We ran rev-vdW-DF2 on an orthorhombic IrCuAl$_2$(110) slab (Cmme) (6.5 Å thick film) and found that its mean density of states in a window of roughly ±0.2 eV centred on E$_F$ is 0.499 states/eV per atom.